DFT results

GdMgTl2 [No. 123] by r²SCAN -> formation energy from the elements -0.33 eV atom⁻¹
Ti3O [No. 163] by r²SCAN+rVV10 -> shear modulus G 54 GPa, elastic modulus 146 GPa
TaON [I41md] by r²SCAN -> computed E_gap 1.95 eV; vs expt.: TaON (P21/c): band gap = 2.5 eV
Mo26Ga [Im-3m], no spin by r²SCAN -> formation energy from the elements -0.01 eV atom⁻¹
SmRhBi [Pnma] by r²SCAN -> cell volume per atom 23.2 A^3/atom
AgCuGa2O4 [No. 187] by r²SCAN+rVV10 -> magnetic moment per atom 0.00 μ_B/atom
MgTa2O6 [No. 136], (110) surface plane by r²SCAN -> ΔE_ads of undissociated H2 at the r²SCAN level -0.24 eV
AlB2-type TiB2, (10-11) surface plane by r²SCAN -> H adsorption energy (r2SCAN) -0.98 eV, DFT-r2SCAN OH adsorption energy -1.704 eV, r2SCAN adsorption energy of H relative to that of OH 0.72 eV